Simulation summary

According to SevenNet-0 (machine-learned potential), L21 AlFe2V has a formation energy of -0.43 eV/atom.
At the PBE+D4 level, CuBeN in P21/c (remark: doubtful: it includes the strain energy of another functional's geometry) shows a formation energy of -0.38 eV/atom.
According to r2SCAN meta-GGA, Au3Cu3Sn2 in Amm2 (remark: doubtful: it includes the strain energy of another functional's geometry) has a formation energy of 0.05 eV/atom.
At the DFT (PBE) level, NbTi2CN2 in Immm (remark: doubtful: it includes the strain energy of another functional's geometry) shows a formation energy of -1.30 eV/atom.